Simulation summary

monoclinic tin telluride Sn5Te6 in C2/m, #12, I_Te (site 1 of 2), 1 in 18 by MS-PBEl => near-Fermi-level density of states (DOS, window half-width ≈ 0.4 eV) 0.467 states/eV per atom
Ga2BiSbO8 in Cmmm, neutral Ga vacancy, 48-atom cell, from the pure elements by r²SCAN+D4 => energy of formation 11.26 eV